Simulation summary

NaCr4O8 [P1]
functional: PBE+U
total magnetic moment per atom: 0.69 μB per atom

Ca3FeBSi2 [C2/m]
functional: GGA-PBE
total magnetic moment per atom: 0.00 μB per atom